With r2SCAN, we obtain for the Hf4TiC2N3 (0 1 0) surface [Immm] (9.0 Å thick film) a calculated band gap Eg of 0.0 eV.